DFT results

When electron carriers in TaAlBaO5 in C2/c is calculated with HSE06+SOC, the Seebeck coefficient α for a doping density of 1e+18/cm³ at 300 K is -712 uV/K, the Seebeck coefficient α for a doping density of 1e+19/cm³ at 300 K is -514 uV/K, the Seebeck coefficient α for a doping density of 1e+20/cm³ at 300 K is -316 uV/K and the Seebeck coefficient α for a doping density of 1e+21/cm³ at 300 K is -119 uV/K. We ran r2SCAN+SOC on hole-type charge carriers in Bi2BaSe4 in Cmcm (remark: The undoped crystal's own electrons and holes change the coefficient by 10 μV/K or more up to 10¹⁸ per cm³ at 300 K, up to 10¹⁹ at 600 K and up to 10²⁰ at 900 K, and the second set's often at heavier doping and lower temperature too. Those values, of which some even have their sign reversed, hang on the gap, and on giving electrons and holes the same relaxation time. r2SCAN usually makes a gap too narrow. HSE06 gives these bands a gap of 0.38 eV) and found that its Seebeck coefficient α for a doping density of 1e+18/cm³ at 300 K is 550 uV/K, its Seebeck coefficient α for a doping density of 1e+19/cm³ at 300 K is 372 uV/K, its Seebeck coefficient α for a doping density of 1e+20/cm³ at 300 K is 212 uV/K and its Seebeck coefficient α for a doping density of 1e+21/cm³ at 300 K is 66 uV/K. When electron carriers in ZnKB3O6 in P-1 is calculated with HSE06+SOC, the Seebeck coefficient α for a doping density of 1e+18/cm³ at 300 K is -425 uV/K, the Seebeck coefficient α for a doping density of 1e+19/cm³ at 300 K is -232 uV/K and the Seebeck coefficient α for a doping density of 1e+20/cm³ at 300 K is -79 uV/K. When electrons in TlNdSe2 in R-3m is calculated with r2SCAN+SOC, the Seebeck coefficient α for a doping density of 1e+18/cm³ at 300 K is -617 uV/K, the Seebeck coefficient α for a doping density of 1e+19/cm³ at 300 K is -419 uV/K, the Seebeck coefficient α for a doping density of 1e+20/cm³ at 300 K is -229 uV/K and the Seebeck coefficient α for a doping density of 1e+21/cm³ at 300 K is -73 uV/K. When hole-type charge carriers in MoBa3O6 in C2/m is calculated with r2SCAN+SOC, the Seebeck coefficient α for a doping density of 1e+18/cm³ at 300 K is 582 uV/K, the Seebeck coefficient α for a doping density of 1e+19/cm³ at 300 K is 384 uV/K, the Seebeck coefficient α for a doping density of 1e+20/cm³ at 300 K is 196 uV/K and the Seebeck coefficient α for a doping density of 1e+21/cm³ at 300 K is 75 uV/K. When electrons in CaAgBi in P63mc is calculated with r2SCAN+SOC (remark: The undoped crystal's own electrons and holes change the coefficient by 10 μV/K or more up to 10²⁰ per cm³ at 300 K, up to 10²⁰ at 600 K and up to 10²¹ at 900 K, and the second set's often at heavier doping and lower temperature too. Those values hang on the overlap, and on giving electrons and holes the same relaxation time. r2SCAN can close a real gap. HSE06 gives these bands no gap), the Seebeck coefficient α for a doping density of 1e+18/cm³ at 300 K is -45 uV/K, the Seebeck coefficient α for a doping density of 1e+19/cm³ at 300 K is -47 uV/K, the Seebeck coefficient α for a doping density of 1e+20/cm³ at 300 K is -59 uV/K and the Seebeck coefficient α for a doping density of 1e+21/cm³ at 300 K is -54 uV/K. We ran HSE06+SOC on electron carriers in SrTe2 in I4/mcm and found that its Seebeck coefficient α for a doping density of 1e+18/cm³ at 300 K is -589 uV/K, its Seebeck coefficient α for a doping density of 1e+19/cm³ at 300 K is -392 uV/K, its Seebeck coefficient α for a doping density of 1e+20/cm³ at 300 K is -209 uV/K and its Seebeck coefficient α for a doping density of 1e+21/cm³ at 300 K is -89 uV/K. We ran r2SCAN+SOC on electron carriers in AuCsSe3 in C2/c and found that its Seebeck coefficient α for a doping density of 1e+18/cm³ at 300 K is -385 uV/K, its Seebeck coefficient α for a doping density of 1e+19/cm³ at 300 K is -199 uV/K, its Seebeck coefficient α for a doping density of 1e+20/cm³ at 300 K is -84 uV/K and its Seebeck coefficient α for a doping density of 1e+21/cm³ at 300 K is -54 uV/K. We ran HSE06+SOC on electron carriers in MoNa3O3F3 in R3 and found that its Seebeck coefficient α for a doping density of 1e+18/cm³ at 300 K is -633 uV/K, its Seebeck coefficient α for a doping density of 1e+19/cm³ at 300 K is -435 uV/K, its Seebeck coefficient α for a doping density of 1e+20/cm³ at 300 K is -242 uV/K and its Seebeck coefficient α for a doping density of 1e+21/cm³ at 300 K is -83 uV/K. We ran HSE06+SOC on electron carriers in Ca4SeS3 in P4/mmm and found that its Seebeck coefficient α for a doping density of 1e+18/cm³ at 300 K is -494 uV/K, its Seebeck coefficient α for a doping density of 1e+19/cm³ at 300 K is -298 uV/K, its Seebeck coefficient α for a doping density of 1e+20/cm³ at 300 K is -123 uV/K and its Seebeck coefficient α for a doping density of 1e+21/cm³ at 300 K is -31 uV/K. We ran r2SCAN+SOC on hole-type charge carriers in Ca3Sr2P4 in P21/c (remark: The undoped crystal's own electrons and holes change the coefficient by 10 μV/K or more up to 10¹⁹ per cm³ at 900 K, and the second set's often at heavier doping and lower temperature too. Those values hang on the gap, and on giving electrons and holes the same relaxation time. r2SCAN usually makes a gap too narrow. HSE06 gives these bands a gap of 1.53 eV) and found that its Seebeck coefficient α for a doping density of 1e+18/cm³ at 300 K is 592 uV/K, its Seebeck coefficient α for a doping density of 1e+19/cm³ at 300 K is 396 uV/K, its Seebeck coefficient α for a doping density of 1e+20/cm³ at 300 K is 216 uV/K and its Seebeck coefficient α for a doping density of 1e+21/cm³ at 300 K is 82 uV/K. We ran HSE06+SOC on hole-type charge carriers in FeSi-type RuSi in P213 and found that its Seebeck coefficient α for a doping density of 1e+18/cm³ at 300 K is 620 uV/K, its Seebeck coefficient α for a doping density of 1e+19/cm³ at 300 K is 422 uV/K, its Seebeck coefficient α for a doping density of 1e+20/cm³ at 300 K is 232 uV/K and its Seebeck coefficient α for a doping density of 1e+21/cm³ at 300 K is 91 uV/K. We ran HSE06+SOC on hole-type charge carriers in NbAg3S4 in P-43m and found that its Seebeck coefficient α for a doping density of 1e+18/cm³ at 300 K is 556 uV/K, its Seebeck coefficient α for a doping density of 1e+19/cm³ at 300 K is 364 uV/K, its Seebeck coefficient α for a doping density of 1e+20/cm³ at 300 K is 200 uV/K and its Seebeck coefficient α for a doping density of 1e+21/cm³ at 300 K is 73 uV/K. When hole-type charge carriers in Nb4Sr5O15 in P-3m1 is calculated with r2SCAN+SOC, the Seebeck coefficient α for a doping density of 1e+18/cm³ at 300 K is 653 uV/K, the Seebeck coefficient α for a doping density of 1e+19/cm³ at 300 K is 457 uV/K, the Seebeck coefficient α for a doping density of 1e+20/cm³ at 300 K is 277 uV/K and the Seebeck coefficient α for a doping density of 1e+21/cm³ at 300 K is 151 uV/K. When hole-type charge carriers in CdHgMg2Se4 in I-42m is calculated with HSE06+SOC, the Seebeck coefficient α for a doping density of 1e+18/cm³ at 300 K is 499 uV/K, the Seebeck coefficient α for a doping density of 1e+19/cm³ at 300 K is 311 uV/K, the Seebeck coefficient α for a doping density of 1e+20/cm³ at 300 K is 160 uV/K and the Seebeck coefficient α for a doping density of 1e+21/cm³ at 300 K is 57 uV/K. We ran HSE06+SOC on hole-type charge carriers in V2Ca3O8 in C2/m and found that its Seebeck coefficient α for a doping density of 1e+18/cm³ at 300 K is 688 uV/K, its Seebeck coefficient α for a doping density of 1e+19/cm³ at 300 K is 490 uV/K, its Seebeck coefficient α for a doping density of 1e+20/cm³ at 300 K is 296 uV/K and its Seebeck coefficient α for a doping density of 1e+21/cm³ at 300 K is 132 uV/K.